Computed values

formula & symmetry & theory & remark & formation energy [eV/atom] \\
\hline
TaMo$_{2}$CN$_{2}$ & P3m1 & DFT-PBEsol & - & -0.64 \\
CaPd$_{2}$As$_{2}$ & I4/mmm & DFT-PBEsol & - & -0.76 \\
NbWC & P4/nmm & DFT-r2SCAN & - & -0.43 \\
CoNiGe$_{2}$ & P4/mmm & DFT (LDA) & - & -0.13 \\
Ru$_{3}$Al & Immm & DFT-PBEsol & - & -0.12 \\
RbBiS$_{2}$ & R$\bar{3}$m & r2SCAN+D4 & doubtful: it includes the strain energy of another functional's geometry & -0.96 \\
NiIn$_{2}$ & I4/mcm & DFT-r2SCAN & - & -0.14 \\
B19 MoPt & - & DFT-PBEsol & - & -0.36 \\
ZrV$_{2}$B$_{6}$ & R$\bar{3}$m & DFT-PBEsol & - & -0.79 \\
TaNb2CN2 & P3m1 & DFT-PBE & doubtful: it includes the strain energy of another functional's geometry & -0.88 \\
BaCd2Sb2 & P-3m1 & MS2 & doubtful: it includes the strain energy of another functional's geometry & -0.56 \\
GePbC$_{2}$ & P$\bar{4}$m2 & DFT (LDA) & - & 0.97 \\